Calculated properties

gas-phase reaction AsH2I → AsH + HI by ωB97M(2)//PBE0-D3(BJ) (remark: not checked against measurements) → reaction enthalpy at 298 K 200.6 kJ mol⁻¹